DFT results

- tetragonal MnHfAs₂O₈ in No. 119, Mn_As× defect (site 2 of 2), calculated in a cell of 36 atoms: mTASK (remark: not the ground state) net spin moment of the cell 17 μB, largest spin moment on one atom 4.716 μB